Calculated properties

r2SCAN+D3(BJ) gives Ga₄Te₂SeS (P3m1, No. 156) a hole mass (harmonic mean over directions) of 0.209 m_e.

r2SCAN+rVV10 predicts that a 2D form of Hf₂N₂ClBr (remark: doubtful) has an ionization potential of 6.63 eV.